Simulation summary

| Compound | Space group | Case | Functional | Remark | Surface energy per unit area [J/m^2] |
|---|---|---|---|---|---|
| CaPtAl(010) surface | Pbcm | t_film = 7.5 Å | r2SCAN+SOC | doubtful: it includes the strain energy of another functional's geometry | 1.41 |